DFT results

## Ni₁₆TlAl₁₀P₂ [P4/mmm]
r²SCAN results
volume per atom: 12.8 A^3/atom

## Er3SiSe2 [Immm]
r²SCAN results
formation energy from the elements: -1.72 eV/atom

## (001)-oriented Ti₄Nb₄Re₄Hg₃ surface [I4/mmm], slab: large
r²SCAN results
meta-GGA (r2SCAN) adsorption energy for *H: 0.53 eV

## Li4BaSb2 [R-3m]
r2SCAN+rVV10 results
compression modulus: 31 GPa

## La6Ac2O10NF [P2/m]
r²SCAN results
compression modulus: 112 GPa

## BiAlO₄ [I4₁md]
r²SCAN results
compression modulus: 180 GPa

## MnO(SO₄) [C2/c]
r2SCAN+U+rVV10 results
calculated density: 3.64 g/cm^3
energy relative to competing phases: 102 meV/atom

## rhombohedral BiAlO₃
HSE results
calculated energy gap: 4.22 eV